Relaxed structures from a DFT study of Ru at the coincidence interface of Rh(111) with TiN(001)

They can include metastable forms and reference structures, such as a clean host or a free molecule. Learned potentials proposed many of the starting structures, and made any amorphous part.

A periodic cell (N44Rh95RuTi44), relaxed in r2SCAN with the first 38 atoms held:
184
Lattice="-2.6874 9.3093 0 -10.7495 0 0 0.4083 1.3822 21.9983" pbc="T T T"
N -6.881 10.196 18.382
Ti -6.222 1.343 18.542
N -8.317 1.757 18.542
N -1.761 2.547 18.546
Ti -3.831 2.932 18.534
N -5.904 3.469 18.491
Ti -7.936 3.831 18.547
N -10.029 4.297 18.529
N -3.457 5.067 18.523
Ti -5.543 5.539 18.524
N -7.606 6.022 18.494
N -11.761 6.814 18.474
N -5.158 7.612 18.507
Ti -7.256 8.15 18.543
N -9.307 8.539 18.509
Ti -4.852 9.744 18.547
Ti -10.439 2.173 18.62
Ti -1.404 4.754 18.635
Ti -9.648 6.369 18.592
Ti -3.11 7.27 18.577
Ti -11.348 8.917 18.623
N -2.752 9.334 18.558
Rh -2.211 2.111 20.636
Rh -3.568 4.478 20.612
Rh -7.611 6.613 20.608
Rh -4.902 6.829 20.635
Rh -8.946 8.991 20.632
Rh -7.676 2.021 20.659
Rh -6.253 4.283 20.658
Rh -3.489 9.085 20.696
Rh -4.891 2.052 20.825
Rh -9.053 4.38 20.77
Rh -6.227 9.084 20.819
Rh -2.175 6.724 20.885
Rh -10.283 2.064 21.022
Rh -0.878 4.394 21.004
Rh -10.323 6.718 20.964
Rh -11.631 9.037 21.001
Rh -6.686 4.53 0.898
Rh -8.045 6.857 0.942
Rh -8.048 2.216 0.955
Rh -5.341 2.226 0.961
Rh -2.683 2.231 1.025
Rh -9.364 4.555 1.046
Rh -4.014 4.582 0.959
Rh -5.338 6.902 0.974
Rh -9.4 9.184 0.957
Rh -6.687 9.217 0.989
Rh -10.696 6.895 1.119
Rh -2.656 6.87 1.103
Rh -12.037 9.219 1.144
Rh -4.014 9.2 1.057
Rh -10.694 2.227 1.154
Rh -1.301 4.545 1.152
Rh -5.36 3.77 3.137
Rh -6.699 6.085 3.139
Rh -4.028 1.443 3.174
Rh -1.329 1.443 3.23
Rh -6.692 1.45 3.172
Rh -8.016 3.773 3.191
Rh -2.687 3.771 3.218
Rh -9.35 6.105 3.243
Rh -4.033 6.1 3.195
Rh -8.041 8.422 3.183
Rh -5.373 8.425 3.19
Rh -2.657 8.426 3.247
Rh -9.344 1.454 3.28
Rh -10.692 3.777 3.278
Rh -12.047 6.103 3.268
Rh -10.691 8.436 3.274
Rh -10.713 0.672 5.407
Rh -5.369 0.658 5.425
Rh -2.693 0.651 5.38
Rh -6.707 2.99 5.423
Rh -4.036 2.997 5.362
Rh -1.314 2.994 5.384
Rh -8.038 5.323 5.445
Rh -5.381 5.324 5.364
Rh -2.66 5.318 5.372
Rh -4.005 7.641 5.365
Rh -12.045 7.665 5.444
Rh -6.724 7.658 5.394
Rh -8.016 0.672 5.483
Rh -9.358 3.004 5.467
Rh -10.699 5.338 5.463
Rh -9.375 7.65 5.491
Rh -2.674 2.207 7.503
Rh -1.319 4.547 7.54
Rh -4.012 4.553 7.495
Rh -5.371 6.9 7.506
Rh -2.664 6.861 7.527
Ru -6.713 9.216 7.545
Rh -4.021 9.192 7.52
Rh -10.731 2.221 7.564
Rh -5.36 2.203 7.577
Rh -6.706 4.545 7.606
Rh -12.069 9.208 7.619
Rh -8.003 2.227 7.729
Rh -9.36 4.56 7.715
Rh -10.714 6.901 7.705
Rh -8.031 6.882 7.686
Rh -9.348 9.191 7.776
Rh -1.319 1.43 9.746
Rh -3.972 1.45 9.694
Rh -5.298 3.772 9.727
Rh -2.666 3.759 9.707
Rh -4.026 6.087 9.688
Rh -5.34 8.42 9.68
Rh -9.452 1.431 9.787
Rh -10.806 3.74 9.757
Rh -6.637 6.07 9.789
Rh -1.398 6.06 9.764
Rh -2.708 8.4 9.759
Rh -7.939 8.377 10.009
Rh -10.819 8.458 10.03
Rh -6.645 1.42 10.079
Rh -8.057 3.759 10.088
Rh -9.441 6.114 10.09
Ti -1.734 2.631 12.011
Ti -3.436 5.083 11.964
Ti -5.117 7.572 12.038
Ti -4.13 0.832 12.091
Ti -8.373 1.753 12.116
Ti -5.873 3.421 12.104
Ti -10.077 4.269 12.1
Ti -7.605 5.968 12.121
Ti -11.806 6.848 12.093
Ti -2.748 9.444 12.072
N -6.272 1.327 12.19
N -7.973 3.854 12.207
N -9.678 6.371 12.2
N -7.255 8.083 12.166
Ti -9.333 8.53 12.17
N -11.383 8.918 12.179
N -10.424 2.185 12.321
N -3.806 2.996 12.299
N -1.383 4.704 12.334
N -5.512 5.52 12.293
N -3.084 7.228 12.301
N -4.788 9.776 12.283
N -6.87 10.195 14.244
Ti -6.27 1.328 14.292
N -8.343 1.738 14.276
Ti -10.426 2.172 14.333
N -1.74 2.583 14.311
Ti -3.798 2.999 14.285
N -5.894 3.427 14.268
Ti -7.98 3.855 14.312
N -10.055 4.282 14.29
Ti -1.383 4.718 14.307
N -3.448 5.116 14.313
Ti -5.517 5.538 14.296
N -7.608 5.969 14.265
Ti -9.692 6.379 14.302
N -11.762 6.819 14.277
Ti -3.09 7.242 14.296
N -5.161 7.655 14.266
Ti -7.237 8.081 14.288
N -9.321 8.509 14.262
Ti -11.407 8.925 14.315
N -2.717 9.355 14.286
Ti -4.778 9.766 14.29
N -6.268 1.325 16.414
Ti -8.346 1.735 16.412
Ti -1.74 2.581 16.444
N -3.817 3.003 16.435
Ti -5.898 3.449 16.387
N -7.975 3.86 16.433
Ti -10.05 4.276 16.44
Ti -3.442 5.105 16.446
N -5.526 5.543 16.436
Ti -7.613 6.002 16.391
N -9.683 6.401 16.434
Ti -11.76 6.818 16.434
Ti -5.158 7.636 16.402
N -7.24 8.089 16.416
Ti -9.32 8.526 16.377
Ti -2.721 9.354 16.433
N -4.794 9.766 16.439
Ti -6.867 10.186 16.358
N -10.416 2.159 16.482
N -1.374 4.69 16.479
N -3.085 7.229 16.458
N -11.397 8.938 16.451

A slab (N44Rh95RuTi44), relaxed in r2SCAN with the first 38 atoms held:
184
Lattice="-2.6874 9.3093 0 -10.7495 0 0 0 0 32.61" pbc="T T F"
N -4.193 0.887 12.735
N -5.904 3.469 12.844
N -7.606 6.022 12.847
N -11.761 6.814 12.827
N -0.064 0.025 12.911
Ti -2.164 0.435 12.9
Ti -6.222 1.343 12.895
N -8.317 1.757 12.895
N -1.761 2.547 12.899
Ti -3.831 2.932 12.887
Ti -7.936 3.831 12.899
N -10.029 4.297 12.882
N -3.457 5.067 12.876
Ti -5.543 5.539 12.877
Ti -9.648 6.369 12.945
Ti -3.11 7.27 12.93
N -5.158 7.612 12.86
Ti -7.256 8.15 12.896
N -9.307 8.539 12.862
Ti -10.439 2.173 12.973
Ti -1.404 4.754 12.988
Ti -11.348 8.917 12.976
Rh -7.676 2.021 15.012
Rh -2.211 2.111 14.989
Rh -6.253 4.283 15.011
Rh -3.568 4.478 14.965
Rh -7.611 6.613 14.961
Rh -4.902 6.829 14.988
Rh -8.946 8.991 14.985
Rh -3.489 9.085 15.049
Rh -9.053 4.38 15.123
Rh -4.891 2.052 15.178
Rh -2.175 6.724 15.238
Rh -6.227 9.084 15.172
Rh -10.323 6.718 15.317
Rh -10.283 2.064 15.375
Rh -11.627 4.394 15.357
Rh -11.631 9.037 15.354
N -2.106 0.466 6.509
N -6.268 1.318 6.504
N -10.417 2.161 6.523
N -3.818 3.008 6.506
N -7.977 3.856 6.515
N -1.376 4.699 6.518
N -5.53 5.545 6.508
N -9.686 6.393 6.515
N -3.086 7.236 6.518
N -7.242 8.084 6.501
N -11.397 8.932 6.517
Ti -0.032 0.046 6.688
Ti -4.186 0.891 6.657
Ti -8.344 1.738 6.685
Ti -1.737 2.585 6.685
Ti -5.9 3.433 6.67
Ti -10.052 4.276 6.685
Ti -3.449 5.12 6.681
Ti -7.612 5.971 6.676
Ti -11.762 6.815 6.679
Ti -5.16 7.659 6.673
Ti -9.324 8.508 6.676
N -4.187 0.891 8.623
N -5.897 3.43 8.643
N -5.164 7.662 8.649
N -0.032 0.045 8.668
Ti -2.11 0.463 8.669
Ti -6.264 1.319 8.665
N -8.344 1.737 8.664
Ti -10.417 2.161 8.694
N -1.741 2.583 8.665
Ti -3.819 3.006 8.666
Ti -7.976 3.856 8.678
N -10.053 4.276 8.664
Ti -1.375 4.699 8.681
N -3.451 5.123 8.662
Ti -5.53 5.547 8.669
N -7.609 5.969 8.653
Ti -9.688 6.393 8.678
N -11.76 6.815 8.655
Ti -3.084 7.235 8.68
Ti -7.241 8.087 8.66
N -9.321 8.508 8.651
Ti -11.398 8.932 8.684
Ti -4.186 0.886 10.699
Ti -5.902 3.45 10.719
Ti -7.619 5.996 10.735
Ti -5.155 7.638 10.73
Ti -9.326 8.521 10.732
Ti -0.033 0.042 10.762
N -2.106 0.458 10.8
N -6.27 1.323 10.791
Ti -8.345 1.738 10.752
N -10.417 2.158 10.837
Ti -1.737 2.578 10.754
N -3.818 3.003 10.791
N -7.976 3.858 10.808
Ti -10.055 4.28 10.769
N -1.373 4.693 10.83
Ti -3.437 5.101 10.754
N -5.529 5.545 10.794
N -9.684 6.399 10.814
Ti -11.759 6.814 10.769
N -3.086 7.234 10.817
N -7.243 8.088 10.789
N -11.397 8.936 10.827
Rh -6.302 1.257 17.31
Rh -3.591 1.292 17.345
Rh -7.637 3.594 17.306
Rh -4.931 3.612 17.323
Rh -6.274 5.915 17.26
Rh -3.605 5.966 17.317
Rh -7.632 8.239 17.301
Rh -4.929 8.284 17.337
Rh -0.925 1.279 17.402
Rh -2.276 3.618 17.378
Rh -8.955 5.932 17.386
Rh -8.945 1.289 17.487
Rh -10.293 3.608 17.501
Rh -11.648 5.931 17.501
Rh -13.003 8.257 17.452
Rh -10.289 8.273 17.462
Rh -4.93 0.498 19.53
Rh -2.257 0.509 19.546
Rh -6.272 2.833 19.524
Rh -3.601 2.833 19.538
Rh -7.603 5.151 19.519
Rh -4.936 5.161 19.502
Rh -6.275 7.477 19.511
Rh -10.316 0.504 19.602
Rh -7.602 0.509 19.596
Rh -8.942 2.834 19.615
Rh -0.92 2.832 19.594
Rh -10.29 5.16 19.617
Rh -2.271 5.162 19.583
Rh -11.648 7.489 19.616
Rh -8.939 7.482 19.572
Rh -3.613 7.49 19.561
Rh -4.935 6.706 21.747
Rh -10.304 2.059 21.788
Rh -7.605 2.058 21.784
Rh -4.933 2.054 21.755
Rh -2.254 2.051 21.764
Rh -11.649 4.385 21.783
Rh -8.946 4.388 21.783
Rh -6.271 4.379 21.761
Rh -3.598 4.382 21.758
Rh -10.299 6.713 21.785
Rh -7.607 6.715 21.772
Rh -2.247 6.712 21.779
Rh -11.642 9.045 21.792
Rh -8.942 9.03 21.784
Rh -6.287 9.027 21.762
Rh -3.594 9.034 21.772
Rh -3.595 1.26 23.938
Rh -0.906 1.275 23.945
Rh -4.926 3.596 23.943
Rh -2.244 3.61 23.94
Rh -6.276 5.944 23.942
Rh -3.594 5.934 23.938
Rh -12.993 8.264 23.947
Rh -4.951 8.259 23.938
Rh -8.953 1.283 23.963
Rh -6.258 1.265 23.954
Rh -10.303 3.608 23.954
Rh -7.611 3.615 23.96
Rh -11.645 5.941 23.952
Rh -8.945 5.952 23.955
Rh -10.282 8.263 23.957
Ru -7.612 8.257 23.978
Rh -10.304 0.503 26.099
Rh -7.613 0.507 26.116
Rh -4.923 0.487 26.103
Rh -2.24 0.501 26.102
Rh -8.956 2.837 26.106
Rh -6.267 2.831 26.104
Rh -3.584 2.828 26.092
Rh -0.901 2.831 26.095
Rh -10.305 5.163 26.1
Rh -7.612 5.153 26.116
Rh -4.925 5.151 26.095
Rh -2.243 5.162 26.094
Rh -11.65 7.489 26.101
Rh -8.943 7.494 26.106
Rh -6.278 7.484 26.098
Rh -3.585 7.483 26.093

A slab (N44Rh95RuTi44), relaxed in r2SCAN with the first 38 atoms held:
184
Lattice="-2.6874 9.3093 0 -10.7495 0 0 0 0 32.61" pbc="T T F"
N -4.193 0.887 12.735
N -5.904 3.469 12.844
N -7.606 6.022 12.847
N -11.761 6.814 12.827
N -0.064 0.025 12.911
Ti -2.164 0.435 12.9
Ti -6.222 1.343 12.895
N -8.317 1.757 12.895
N -1.761 2.547 12.899
Ti -3.831 2.932 12.887
Ti -7.936 3.831 12.899
N -10.029 4.297 12.882
N -3.457 5.067 12.876
Ti -5.543 5.539 12.877
Ti -9.648 6.369 12.945
Ti -3.11 7.27 12.93
N -5.158 7.612 12.86
Ti -7.256 8.15 12.896
N -9.307 8.539 12.862
Ti -10.439 2.173 12.973
Ti -1.404 4.754 12.988
Ti -11.348 8.917 12.976
Rh -7.676 2.021 15.012
Rh -2.211 2.111 14.989
Rh -6.253 4.283 15.011
Rh -3.568 4.478 14.965
Rh -7.611 6.613 14.961
Rh -4.902 6.829 14.988
Rh -8.946 8.991 14.985
Rh -3.489 9.085 15.049
Rh -9.053 4.38 15.123
Rh -4.891 2.052 15.178
Rh -2.175 6.724 15.238
Rh -6.227 9.084 15.172
Rh -10.323 6.718 15.317
Rh -10.283 2.064 15.375
Rh -11.627 4.394 15.357
Rh -11.631 9.037 15.354
N -2.106 0.466 6.51
N -6.268 1.318 6.505
N -10.417 2.161 6.523
N -3.818 3.008 6.506
N -7.976 3.856 6.516
N -1.376 4.699 6.519
N -5.529 5.545 6.509
N -9.686 6.393 6.515
N -3.085 7.236 6.518
N -7.241 8.084 6.501
N -11.396 8.932 6.517
Ti -0.032 0.046 6.688
Ti -4.185 0.891 6.657
Ti -8.344 1.738 6.686
Ti -1.737 2.585 6.685
Ti -5.9 3.433 6.671
Ti -10.052 4.276 6.686
Ti -3.448 5.12 6.681
Ti -7.612 5.971 6.677
Ti -11.761 6.815 6.679
Ti -5.159 7.659 6.674
Ti -9.324 8.508 6.676
N -4.187 0.891 8.623
N -5.896 3.43 8.644
N -5.164 7.662 8.65
N -0.032 0.045 8.668
Ti -2.11 0.463 8.67
Ti -6.264 1.319 8.665
N -8.343 1.737 8.664
Ti -10.416 2.161 8.694
N -1.741 2.583 8.665
Ti -3.819 3.006 8.666
Ti -7.976 3.856 8.678
N -10.052 4.276 8.664
Ti -1.374 4.699 8.682
N -3.451 5.123 8.662
Ti -5.529 5.547 8.669
N -7.609 5.969 8.653
Ti -9.687 6.393 8.678
N -11.759 6.815 8.655
Ti -3.084 7.235 8.68
Ti -7.24 8.087 8.661
N -9.32 8.509 8.651
Ti -11.398 8.932 8.684
Ti -4.185 0.886 10.699
Ti -5.901 3.45 10.719
Ti -7.619 5.996 10.734
Ti -5.155 7.638 10.73
Ti -9.326 8.521 10.732
Ti -0.033 0.042 10.761
N -2.105 0.458 10.8
N -6.27 1.323 10.791
Ti -8.345 1.738 10.752
N -10.417 2.158 10.836
Ti -1.737 2.578 10.754
N -3.818 3.003 10.791
N -7.976 3.858 10.808
Ti -10.054 4.281 10.768
N -1.373 4.693 10.83
Ti -3.437 5.101 10.754
N -5.529 5.545 10.794
N -9.684 6.399 10.814
Ti -11.759 6.814 10.769
N -3.085 7.234 10.817
N -7.243 8.088 10.789
N -11.397 8.936 10.827
Rh -6.305 1.256 17.311
Rh -3.593 1.291 17.346
Rh -7.641 3.594 17.307
Rh -4.934 3.61 17.323
Rh -6.278 5.913 17.262
Rh -3.607 5.965 17.318
Rh -7.635 8.237 17.301
Rh -4.932 8.282 17.337
Rh -0.927 1.277 17.407
Rh -2.279 3.617 17.378
Rh -8.958 5.93 17.389
Rh -8.947 1.287 17.49
Rh -10.297 3.607 17.502
Rh -11.651 5.93 17.503
Rh -13.006 8.255 17.453
Rh -10.293 8.271 17.465
Rh -4.935 0.497 19.53
Rh -2.264 0.506 19.55
Rh -6.277 2.831 19.524
Rh -3.607 2.832 19.539
Rh -7.608 5.153 19.53
Rh -4.941 5.158 19.503
Rh -6.28 7.475 19.511
Rh -10.325 0.503 19.598
Rh -7.603 0.502 19.605
Rh -8.947 2.828 19.61
Rh -0.925 2.832 19.595
Rh -10.296 5.157 19.621
Rh -2.277 5.159 19.585
Rh -11.654 7.485 19.62
Rh -8.945 7.479 19.573
Rh -3.618 7.487 19.563
Rh -6.283 9.03 21.75
Rh -4.939 2.046 21.762
Rh -2.26 2.05 21.764
Rh -10.312 2.057 21.787
Rh -7.615 2.054 21.783
Rh -11.657 4.384 21.787
Rh -8.954 4.379 21.778
Rh -6.277 4.374 21.763
Rh -3.605 4.38 21.76
Rh -10.304 6.712 21.795
Rh -7.614 6.7 21.767
Rh -4.944 6.705 21.753
Rh -2.253 6.708 21.782
Rh -11.656 9.043 21.788
Rh -8.958 9.031 21.78
Rh -3.6 9.032 21.773
Rh -3.597 1.27 23.943
Rh -2.254 3.601 23.948
Rh -3.6 5.929 23.948
Rh -4.942 8.253 23.944
Rh -8.965 1.281 23.965
Rh -6.276 1.281 23.96
Rh -0.91 1.275 23.951
Rh -10.31 3.607 23.958
Rh -7.618 3.605 23.962
Rh -4.937 3.599 23.954
Rh -11.662 5.931 23.96
Rh -8.96 5.933 23.976
Rh -6.272 5.924 23.95
Rh -13.001 8.26 23.953
Rh -10.304 8.261 23.978
Rh -7.622 8.251 23.968
Ru -8.964 7.483 26.047
Rh -10.309 0.5 26.106
Rh -7.611 0.488 26.121
Rh -4.946 0.478 26.117
Rh -2.255 0.493 26.099
Rh -8.968 2.843 26.114
Rh -6.276 2.814 26.117
Rh -3.592 2.827 26.103
Rh -0.91 2.821 26.103
Rh -4.939 5.149 26.108
Rh -10.302 5.174 26.116
Rh -7.629 5.168 26.12
Rh -2.249 5.155 26.105
Rh -11.641 7.48 26.116
Rh -6.294 7.476 26.114
Rh -3.596 7.479 26.104

A slab (N44Rh96RuTi44), relaxed in r2SCAN with the first 38 atoms held:
185
Lattice="-2.6874 9.3093 0 -10.7495 0 0 0 0 32.61" pbc="T T F"
N -4.193 0.887 12.735
N -5.904 3.469 12.844
N -7.606 6.022 12.847
N -11.761 6.814 12.827
N -0.064 0.025 12.911
Ti -2.164 0.435 12.9
Ti -6.222 1.343 12.895
N -8.317 1.757 12.895
N -1.761 2.547 12.899
Ti -3.831 2.932 12.887
Ti -7.936 3.831 12.899
N -10.029 4.297 12.882
N -3.457 5.067 12.876
Ti -5.543 5.539 12.877
Ti -9.648 6.369 12.945
Ti -3.11 7.27 12.93
N -5.158 7.612 12.86
Ti -7.256 8.15 12.896
N -9.307 8.539 12.862
Ti -10.439 2.173 12.973
Ti -1.404 4.754 12.988
Ti -11.348 8.917 12.976
Rh -7.676 2.021 15.012
Rh -2.211 2.111 14.989
Rh -6.253 4.283 15.011
Rh -3.568 4.478 14.965
Rh -7.611 6.613 14.961
Rh -4.902 6.829 14.988
Rh -8.946 8.991 14.985
Rh -3.489 9.085 15.049
Rh -9.053 4.38 15.123
Rh -4.891 2.052 15.178
Rh -2.175 6.724 15.238
Rh -6.227 9.084 15.172
Rh -10.323 6.718 15.317
Rh -10.283 2.064 15.375
Rh -11.627 4.394 15.357
Rh -11.631 9.037 15.354
Ru -9.678 5.791 4.851
N -2.107 0.463 6.512
N -6.262 1.333 6.503
N -10.42 2.152 6.519
N -3.814 3.008 6.513
Ti -10.052 4.251 6.465
N -5.544 5.55 6.506
N -3.085 7.232 6.511
N -7.238 8.096 6.511
N -11.403 8.942 6.52
N -7.941 3.795 6.565
N -1.412 4.672 6.559
Ti -7.581 5.984 6.578
N -9.689 6.491 6.648
Ti -11.789 6.844 6.611
Ti -0.034 0.044 6.686
Ti -4.175 0.895 6.664
Ti -8.346 1.737 6.694
Ti -1.753 2.573 6.686
Ti -5.9 3.408 6.68
Ti -3.463 5.108 6.686
Ti -5.15 7.676 6.673
Ti -9.32 8.577 6.673
N -4.185 0.891 8.627
N -5.901 3.432 8.648
N -7.609 5.973 8.63
Ti -9.691 6.373 8.644
N -11.764 6.816 8.635
N -5.166 7.662 8.649
N -0.032 0.045 8.664
Ti -2.108 0.462 8.675
Ti -6.262 1.322 8.673
N -8.345 1.74 8.666
Ti -10.417 2.178 8.694
N -1.741 2.585 8.665
Ti -3.811 3.013 8.674
Ti -8.008 3.895 8.668
N -10.053 4.275 8.651
Ti -12.09 4.709 8.666
N -3.446 5.12 8.662
Ti -5.533 5.546 8.672
Ti -3.09 7.226 8.681
Ti -7.246 8.065 8.659
N -9.32 8.519 8.651
Ti -11.401 8.912 8.685
Ti -4.185 0.89 10.699
Ti -8.348 1.741 10.749
Ti -5.902 3.45 10.72
Ti -3.446 5.097 10.75
Ti -5.153 7.639 10.727
Ti -9.328 8.525 10.729
Ti -0.028 0.045 10.755
N -2.105 0.458 10.801
N -6.271 1.325 10.795
N -10.416 2.166 10.835
Ti -1.735 2.578 10.752
N -3.817 3.003 10.794
N -7.978 3.859 10.805
Ti -10.055 4.273 10.802
N -1.372 4.693 10.826
N -5.535 5.548 10.792
Ti -7.611 5.995 10.753
N -9.684 6.396 10.793
Ti -11.765 6.815 10.782
N -3.082 7.232 10.815
N -7.243 8.089 10.79
N -11.397 8.936 10.828
Rh -6.306 1.255 17.31
Rh -3.594 1.29 17.347
Rh -7.64 3.593 17.308
Rh -4.935 3.61 17.323
Rh -6.278 5.912 17.262
Rh -3.608 5.964 17.317
Rh -7.636 8.236 17.3
Rh -4.932 8.282 17.338
Rh -0.928 1.276 17.405
Rh -2.279 3.616 17.377
Rh -8.958 5.929 17.389
Rh -8.949 1.286 17.49
Rh -10.297 3.606 17.501
Rh -11.651 5.929 17.501
Rh -13.007 8.256 17.453
Rh -10.293 8.271 17.464
Rh -4.936 0.496 19.528
Rh -6.278 2.83 19.524
Rh -3.607 2.831 19.539
Rh -7.608 5.153 19.529
Rh -4.941 5.157 19.503
Rh -6.28 7.474 19.509
Rh -10.323 0.501 19.602
Rh -7.605 0.503 19.603
Rh -2.266 0.504 19.554
Rh -8.948 2.831 19.614
Rh -0.926 2.83 19.593
Rh -10.297 5.156 19.618
Rh -2.277 5.158 19.584
Rh -11.655 7.484 19.618
Rh -8.946 7.478 19.572
Rh -3.618 7.486 19.563
Rh -4.94 2.047 21.76
Rh -2.262 2.049 21.764
Rh -10.312 2.057 21.788
Rh -7.615 2.055 21.783
Rh -11.659 4.382 21.784
Rh -8.955 4.382 21.784
Rh -6.277 4.374 21.761
Rh -3.606 4.379 21.759
Rh -10.305 6.71 21.792
Rh -7.615 6.7 21.764
Rh -4.944 6.703 21.751
Rh -2.255 6.706 21.78
Rh -11.654 9.041 21.793
Rh -8.96 9.031 21.777
Rh -6.286 9.028 21.756
Rh -3.6 9.031 21.774
Rh -3.598 1.27 23.944
Rh -0.912 1.276 23.946
Rh -4.938 3.599 23.949
Rh -2.257 3.602 23.945
Rh -6.278 5.926 23.948
Rh -3.601 5.927 23.944
Rh -4.943 8.252 23.945
Rh -8.966 1.281 23.963
Rh -6.276 1.273 23.959
Rh -10.311 3.608 23.958
Rh -7.617 3.603 23.962
Rh -11.657 5.933 23.959
Rh -8.961 5.932 23.962
Rh -13.003 8.258 23.954
Rh -10.308 8.261 23.964
Rh -7.621 8.252 23.953
Rh -10.315 0.501 26.105
Rh -7.623 0.501 26.114
Rh -4.934 0.492 26.11
Rh -2.252 0.496 26.099
Rh -8.968 2.831 26.112
Rh -6.279 2.822 26.113
Rh -3.595 2.82 26.1
Rh -0.909 2.827 26.101
Rh -4.937 5.147 26.105
Rh -10.313 5.157 26.109
Rh -7.622 5.152 26.114
Rh -2.253 5.154 26.101
Rh -11.658 7.484 26.108
Rh -8.966 7.482 26.114
Rh -6.278 7.474 26.107
Rh -3.597 7.479 26.101

A slab (N44Rh96RuTi44), relaxed in r2SCAN with the first 38 atoms held:
185
Lattice="-2.6874 9.3093 0 -10.7495 0 0 0 0 32.61" pbc="T T F"
N -4.193 0.887 12.735
N -5.904 3.469 12.844
N -7.606 6.022 12.847
N -11.761 6.814 12.827
N -0.064 0.025 12.911
Ti -2.164 0.435 12.9
Ti -6.222 1.343 12.895
N -8.317 1.757 12.895
N -1.761 2.547 12.899
Ti -3.831 2.932 12.887
Ti -7.936 3.831 12.899
N -10.029 4.297 12.882
N -3.457 5.067 12.876
Ti -5.543 5.539 12.877
Ti -9.648 6.369 12.945
Ti -3.11 7.27 12.93
N -5.158 7.612 12.86
Ti -7.256 8.15 12.896
N -9.307 8.539 12.862
Ti -10.439 2.173 12.973
Ti -1.404 4.754 12.988
Ti -11.348 8.917 12.976
Rh -7.676 2.021 15.012
Rh -2.211 2.111 14.989
Rh -6.253 4.283 15.011
Rh -3.568 4.478 14.965
Rh -7.611 6.613 14.961
Rh -4.902 6.829 14.988
Rh -8.946 8.991 14.985
Rh -3.489 9.085 15.049
Rh -9.053 4.38 15.123
Rh -4.891 2.052 15.178
Rh -2.175 6.724 15.238
Rh -6.227 9.084 15.172
Rh -10.323 6.718 15.317
Rh -10.283 2.064 15.375
Rh -11.627 4.394 15.357
Rh -11.631 9.037 15.354
Ru -3.274 2.764 4.837
N -6.275 1.317 6.512
N -10.408 2.158 6.524
Ti -1.717 2.577 6.462
N -7.993 3.86 6.51
N -5.544 5.552 6.514
N -9.684 6.397 6.522
N -3.079 7.229 6.516
N -7.238 8.098 6.501
N -11.389 8.934 6.519
N -2.067 0.403 6.556
Ti -4.201 0.867 6.566
N -3.898 3.048 6.638
N -12.096 4.725 6.559
Ti -3.457 5.155 6.624
Ti -0.029 0.024 6.695
Ti -8.344 1.717 6.684
Ti -5.962 3.463 6.664
Ti -10.032 4.293 6.687
Ti -7.612 5.991 6.682
Ti -11.747 6.822 6.688
Ti -5.154 7.652 6.681
Ti -9.333 8.504 6.678
N -4.187 0.892 8.601
Ti -3.797 3 8.634
N -5.904 3.431 8.641
N -3.451 5.124 8.645
N -0.033 0.045 8.669
Ti -2.118 0.51 8.661
Ti -6.249 1.321 8.661
N -8.345 1.74 8.661
Ti -10.431 2.166 8.69
N -1.737 2.581 8.654
Ti -7.981 3.853 8.68
N -10.056 4.28 8.664
Ti -1.392 4.663 8.673
Ti -5.521 5.534 8.672
N -7.609 5.967 8.655
Ti -9.69 6.396 8.686
N -11.758 6.814 8.658
Ti -3.08 7.229 8.688
N -5.16 7.664 8.65
Ti -7.238 8.086 8.668
N -9.319 8.51 8.652
Ti -11.393 8.944 8.691
Ti -4.185 0.875 10.711
Ti -8.349 1.734 10.748
Ti -5.905 3.45 10.718
Ti -7.617 6.005 10.731
Ti -5.155 7.634 10.726
Ti -9.325 8.525 10.732
Ti -0.037 0.04 10.756
N -2.107 0.46 10.797
N -6.268 1.323 10.792
N -10.423 2.159 10.833
Ti -1.732 2.579 10.793
N -3.816 3.001 10.773
N -7.976 3.858 10.809
Ti -10.052 4.278 10.766
N -1.373 4.69 10.828
Ti -3.436 5.108 10.764
N -5.529 5.544 10.796
N -9.684 6.399 10.817
Ti -11.758 6.815 10.767
N -3.085 7.23 10.819
N -7.242 8.095 10.789
N -11.397 8.936 10.829
Rh -6.306 1.256 17.31
Rh -3.593 1.291 17.347
Rh -7.641 3.594 17.307
Rh -4.934 3.611 17.323
Rh -6.277 5.913 17.262
Rh -3.607 5.964 17.317
Rh -7.635 8.237 17.3
Rh -4.931 8.283 17.337
Rh -0.928 1.277 17.406
Rh -2.279 3.617 17.377
Rh -8.958 5.93 17.388
Rh -8.948 1.287 17.491
Rh -10.297 3.606 17.502
Rh -11.651 5.929 17.502
Rh -13.006 8.256 17.453
Rh -10.293 8.271 17.463
Rh -4.935 0.497 19.528
Rh -6.278 2.831 19.523
Rh -3.606 2.831 19.539
Rh -7.608 5.153 19.528
Rh -4.94 5.158 19.503
Rh -6.279 7.475 19.508
Rh -10.322 0.502 19.602
Rh -7.604 0.503 19.603
Rh -2.266 0.504 19.553
Rh -8.948 2.831 19.614
Rh -0.925 2.83 19.594
Rh -10.296 5.156 19.619
Rh -2.276 5.159 19.584
Rh -11.654 7.485 19.618
Rh -8.945 7.479 19.572
Rh -3.617 7.487 19.563
Rh -4.94 2.048 21.76
Rh -2.261 2.049 21.764
Rh -10.311 2.058 21.788
Rh -7.614 2.055 21.783
Rh -11.658 4.382 21.784
Rh -8.954 4.383 21.784
Rh -6.276 4.374 21.761
Rh -3.606 4.379 21.759
Rh -10.304 6.711 21.792
Rh -7.614 6.701 21.764
Rh -4.943 6.704 21.751
Rh -2.254 6.707 21.78
Rh -11.653 9.041 21.793
Rh -8.959 9.031 21.777
Rh -6.285 9.028 21.755
Rh -3.599 9.031 21.774
Rh -3.597 1.271 23.944
Rh -0.911 1.276 23.946
Rh -4.937 3.599 23.949
Rh -2.256 3.602 23.944
Rh -6.277 5.926 23.948
Rh -3.6 5.928 23.944
Rh -4.943 8.253 23.945
Rh -8.965 1.281 23.964
Rh -6.275 1.273 23.959
Rh -10.31 3.608 23.958
Rh -7.616 3.604 23.962
Rh -11.656 5.933 23.959
Rh -8.96 5.932 23.962
Rh -13.002 8.259 23.954
Rh -10.307 8.261 23.964
Rh -7.62 8.253 23.953
Rh -10.314 0.502 26.105
Rh -7.622 0.502 26.114
Rh -4.933 0.493 26.11
Rh -2.251 0.496 26.098
Rh -8.967 2.831 26.112
Rh -6.278 2.822 26.113
Rh -3.594 2.82 26.1
Rh -0.908 2.828 26.101
Rh -4.936 5.148 26.104
Rh -10.312 5.158 26.109
Rh -7.621 5.152 26.114
Rh -2.252 5.154 26.101
Rh -11.657 7.484 26.109
Rh -8.965 7.482 26.114
Rh -6.277 7.474 26.107
Rh -3.596 7.479 26.101
